SevenNet-l3i5+D3(BJ) (machine-learned potential) run on antifluorite Mg2Ge, +2% biaxial strain in the (111) plane, other dimensions held finished: E_strained − E_unstrained = 7.053 meV per atom, avg. in-plane stress (+ = tension) = 2.523 GPa
DFT (r2SCAN) run on delafossite CuAlO2 [R-3m], -1% uniaxial strain along [0001] finished: E_strained − E_unstrained = 1.931 meV per atom, applied uniaxial stress (σ > 0 for tension) = -5.803 GPa
DFT (r2SCAN) run on BaMg2AgSi [I4mm], +3% biaxial strain in the (001) plane finished: E_strained − E_unstrained = 9.917 meV per atom, avg. in-plane stress (+ = tension) = 2.118 GPa
MACE-MPA-0 (machine-learned potential) run on La3Ni4Ga2 [C2/m], +0.8% biaxial strain in the (100) plane finished: E_strained − E_unstrained = 0.761 meV per atom, avg. in-plane stress (+ = tension) = 0.774 GPa
DFT (PBEsol) run on InGa2Al2P5 [I-4m2], -4.5% biaxial strain in the (001) plane finished: E_strained − E_unstrained = 36.52 meV per atom, avg. in-plane stress (+ = tension) = -6.385 GPa
DFT (r2SCAN) run on BeZnHg3Te5 [Pm], -3% biaxial strain in the (001) plane, other dimensions held finished: E_strained − E_unstrained = 18.91 meV per atom, avg. in-plane stress (+ = tension) = -3.371 GPa
PET-OMAD-S (machine-learned potential) run on AgCu [P4/mmm], -1% uniaxial strain along [100] finished: E_strained − E_unstrained = 0.439 meV per atom, applied uniaxial stress (σ > 0 for tension) = -1.052 GPa
SevenNet-l3i5 (machine-learned potential) run on Rb4MoS4 [P-43m], +1.2% shear strain between [110] and [001] finished: E_strained − E_unstrained = 0.058 meV per atom, shear stress = 0.046 GPa